DFT results

ZnMn (Pm-3m), (110)-oriented surface, 8.5 Å thick by LDA (remark: not the ground state) -> density of states within about 0.2 eV of the Fermi level 1.030 states/eV per atom, spin polarisation near the Fermi level -61.15 %, largest spin moment on one atom 3.089 μB
cobalt (Co), slab cut parallel to the (111) plane, thickness: approx. 14 Å by PW91 -> density of states within about 0.2 eV of the Fermi level 1.097 states/eV per atom, spin polarisation near the Fermi level -71.63 %, largest spin moment on one atom 1.763 μB
α-Ti (P63/mmc), (0001) surface, 4.6 Å film by WC -> density of states within about 0.2 eV of the Fermi level 1.951 states/eV per atom
AlCu (R-3m) by LDA -> density of states within about 0.2 eV of the Fermi level 0.326 states/eV per atom, mean Fermi velocity 9.762 10⁵ m/s
orthorhombic tungsten phosphide, (100)-oriented surface, 5.8 Å thick by GGA-PBE -> density of states within about 0.2 eV of the Fermi level 0.547 states/eV per atom
RuIrSi4 (R-3m) by LDA -> density of states within about 0.2 eV of the Fermi level 0.407 states/eV per atom
1T-vanadium ditelluride (P-3m1) by LDA -> density of states within about 0.2 eV of the Fermi level 0.840 states/eV per atom, mean Fermi velocity 2.516 10⁵ m/s, spin polarisation near the Fermi level 11.63 %, largest spin moment on one atom 0.740 μB
C40 tantalum digermanide, (0001)-oriented surface, 11.4 Å thick by rSCAN -> density of states within about 0.2 eV of the Fermi level 0.565 states/eV per atom
hexagonal niobium disilicide, (0001)-oriented surface, 6.6 Å thick by PW91 -> density of states within about 0.2 eV of the Fermi level 0.900 states/eV per atom
InCuNi (P3m1), (11-20)-oriented surface, 10.6 Å thick by GGA-PBE -> density of states within about 0.2 eV of the Fermi level 0.577 states/eV per atom
Al3ZnC3 (R3m) by LDA -> density of states within about 0.2 eV of the Fermi level 0.455 states/eV per atom
NbTaHfC3 (Imm2), (010)-oriented surface, 11.2 Å thick by r²SCAN -> density of states within about 0.2 eV of the Fermi level 0.381 states/eV per atom